RPBE at r2SCAN's lattice gives H_i-V_O in bixbyite Y2O3 (defect charge +1, C1 point symmetry) (remark: the H fills the vacancy) a mean H–Y distance (defect H to 3 Y neighbours) of 2.362 Å.